Compound & Symmetry & Case & Method & Result \\
\hline
ordered Sn0.25Ge0.75Se0.75Te0.25 & Pm, monoclinic & uniaxially strained by +1.5% along [010] & rev-vdW-DF2 & longest Te bond length in the first coordination shell 2.833 Å; mean lateral strain ε_lat -0.562 % \\
ordered Hg0.5Zn0.5S0.5Te0.5 & Pmm2, orthorhombic & -0.8% equibiaxial strain in (001) & DFT (PBE) & longest Te bond length in the first coordination shell 2.823 Å; out-of-plane strain ε⊥ for the (001) orientation 1.013 % \\
γ-tellurium(IV) oxide & P212121, orthorhombic & uniaxially strained by +1.6% along [100] & DFT (PBE) & longest Te bond length in the first coordination shell 2.212 Å; mean lateral strain ε_lat -0.116 % \\
ordered Cd0.5Zn0.5Te & Pmm2, orthorhombic & +0.5% equibiaxial strain in (001) & DFT (PBE) & longest Te bond length in the first coordination shell 2.851 Å; out-of-plane strain ε⊥ for the (001) orientation -0.589 % \\
Zn4Cd2PbSnTe8 & Pm, monoclinic & +1.2% equibiaxial strain in (010) & r2SCAN meta-GGA & longest Te bond length in the first coordination shell 3.015 Å; out-of-plane strain ε⊥ for the (010) orientation -0.890 % \\
Ge6TeSe5 & Cm, monoclinic & uniaxially strained by +1.2% along [001] & DFT (PBEsol) & longest Te bond length in the first coordination shell 3.006 Å; mean lateral strain ε_lat -0.388 % \\
SnTl2Te3 & C2/m, monoclinic & +1.2% equibiaxial strain in (001) & rev-vdW-DF2 & longest Te bond length in the first coordination shell 2.862 Å; out-of-plane strain ε⊥ for the (001) orientation -0.844 % \\
ordered W0.75Mo0.25Se0.5Te1.5 & Pm, monoclinic & +0.5% equibiaxial strain in (001) & PBE+D3(BJ) & longest Te bond length in the first coordination shell 2.826 Å; out-of-plane strain ε⊥ for the (001) orientation -0.713 % \\
AgAlTe2 & Pm & -1.5% uniaxial strain along [100] & DFT (PBEsol) & longest Te bond length in the first coordination shell 2.825 Å; mean lateral strain ε_lat 0.599 % \\
HgCd5Se3Te3 & Cm, monoclinic & uniaxially strained by -0.5% along [100] & DFT (PBEsol) & longest Te bond length in the first coordination shell 2.816 Å; mean lateral strain ε_lat 0.187 % \\
Sn6SSe3Te2 & C2/m, monoclinic & -1.2% equibiaxial strain in (001) & r2SCAN meta-GGA & longest Te bond length in the first coordination shell 3.149 Å; out-of-plane strain ε⊥ for the (001) orientation 0.997 % \\
CrMnTe2 & Pnnm & -0.75% biaxial strain in the (001) plane & DFT-LDA & longest Te bond length in the first coordination shell 2.663 Å; out-of-plane strain ε⊥ for the (001) orientation 0.614 % \\
ordered Sn0.25Ge0.75Se0.25Te0.75 & Cm, monoclinic & +2% equibiaxial strain in (001) & DFT (PBE) & longest Te bond length in the first coordination shell 3.281 Å; out-of-plane strain ε⊥ for the (001) orientation -1.444 % \\
ordered SnS0.75Se0.5Te0.75 & Pm, monoclinic & uniaxially strained by -2.4% along [010] & PBE+D3(BJ) & longest Te bond length in the first coordination shell 2.947 Å; mean lateral strain ε_lat 0.823 % \\
SnPtTe4 & P2/m & -1.2% uniaxial strain along [010] & DFT (PBEsol) & longest Te bond length in the first coordination shell 2.980 Å; mean lateral strain ε_lat 0.452 % \\
WMoTe4 & P21/m & +2.4% uniaxial strain along [100] & PBE+D3(BJ) & longest Te bond length in the first coordination shell 2.851 Å; mean lateral strain ε_lat -0.781 % \\
ordered InTe0.5S0.5 & Ima2, orthorhombic & - & DFT (PBEsol) & longest Te bond length in the first coordination shell 2.820 Å \\
ordered MoTe0.5S1.5 & Cm, monoclinic & uniaxially strained by +1% along [001] & PBE+D3(BJ) & longest Te bond length in the first coordination shell 2.709 Å; mean lateral strain ε_lat -0.191 % \\
ordered ZnS0.1Se0.8Te0.1 & Cm, monoclinic & -1% equibiaxial strain in (001) & DFT (PBEsol) & longest Te bond length in the first coordination shell 2.589 Å; out-of-plane strain ε⊥ for the (001) orientation 0.765 % \\
PtIrS2Te2 & Cm, monoclinic & +1.5% equibiaxial strain in (001) & PBE+D3(BJ) & longest Te bond length in the first coordination shell 2.639 Å; out-of-plane strain ε⊥ for the (001) orientation -1.375 % \\
ordered ZrS1.5Te0.5 & Pmn21, orthorhombic & - & rev-vdW-DF2 & longest Te bond length in the first coordination shell 2.968 Å \\
Zn4Se3Te & Cm & +1% uniaxial strain along [010] & DFT (PBE) & longest Te bond length in the first coordination shell 2.652 Å; mean lateral strain ε_lat -0.284 % \\
VMo2WTe8 & Pm, monoclinic & -0.5% equibiaxial strain in (001) & PBE+D3(BJ) & longest Te bond length in the first coordination shell 2.806 Å; out-of-plane strain ε⊥ for the (001) orientation 0.402 % \\
ZrTe5 (zirconium pentatelluride) & Cmcm, orthorhombic & uniaxially strained by +2% along [100] & PBE+D3(BJ) & longest Te bond length in the first coordination shell 3.505 Å; mean lateral strain ε_lat -0.376 % \\
WMo3Te8 & Imm2 & +2% biaxial strain in the (010) plane & rev-vdW-DF2 & longest Te bond length in the first coordination shell 2.749 Å; out-of-plane strain ε⊥ for the (010) orientation -1.093 % \\
AuAlTeSe & Pmm2 & at 4 GPa & PBE+D3(BJ) & longest Te bond length in the first coordination shell 2.765 Å; volumetric strain -8.308 % \\
ordered Sn0.5Ge0.5Te & Cm, monoclinic & +0.75% equibiaxial strain in (001) & DFT (PBEsol) & longest Te bond length in the first coordination shell 3.248 Å \\
Cd6Se5Te & Cm & -0.8% biaxial strain in the (100) plane & DFT-LDA & longest Te bond length in the first coordination shell 2.757 Å; out-of-plane strain ε⊥ for the (100) orientation 0.917 % \\
Cd6Hg2MgZnTe10 & Pm & -1% biaxial strain in the (001) plane & DFT (PBE) & longest Te bond length in the first coordination shell 2.875 Å; out-of-plane strain ε⊥ for the (001) orientation 0.769 % \\
SnZrTe4 & P2/m, monoclinic & uniaxially strained by +2% along [001] & PBE+D3(BJ) & longest Te bond length in the first coordination shell 3.066 Å; mean lateral strain ε_lat -0.682 % \\
SnGe6SeTe6 & Cm, monoclinic & uniaxially strained by +4.5% along [100] & DFT (PBE) & longest Te bond length in the first coordination shell 3.441 Å \\
ordered SnSe0.5Te0.5 & Amm2, orthorhombic & +1.5% equibiaxial strain in (001) & rev-vdW-DF2 & longest Te bond length in the first coordination shell 3.173 Å; out-of-plane strain ε⊥ for the (001) orientation -0.209 % \\